Formula	Space group	System	Functional	Electron affinity (EA) [eV]
LiH	Fm-3m	(110) surface, 18.3 Å film	DFT-PBEsol	1.54
ordered CdS$_{0.5}$Se$_{0.5}$ (11$\bar{2}$0) surface	P3m1	8.6 Å slab	DFT-PBEsol	4.26